C6H14N4O2 [C2/c] / r2SCAN+rVV10 / bulk modulus B 24 GPa
YCoAl11 [C2/m] / r2SCAN meta-GGA / bulk modulus B 97 GPa
Co2NbSc2 [#71] / r2SCAN meta-GGA / bulk modulus B 114 GPa
CaMn6P4 [#187] / r2SCAN meta-GGA / bulk modulus B 65 GPa
GeIn2MgN4 [#121] / r2SCAN meta-GGA / bulk modulus B 149 GPa
CaHfSb [#129] / r2SCAN+rVV10 / bulk modulus B 69 GPa
CoPt6V [#123] / r2SCAN meta-GGA / bulk modulus B 252 GPa
Ba(OH)I·4H2O [#2] / r2SCAN+rVV10 / bulk modulus B 28 GPa